| compound | space group | functional | remark | result |
|---|---|---|---|---|
| Pb4CdSnS6 | #164 | N12 | - | atomic volume 25 Å³ per atom |
| Hf2RuCu | #225 | r2SCAN meta-GGA | without LO-TO splitting | highest Γ-point phonon frequency 162 cm^-1 |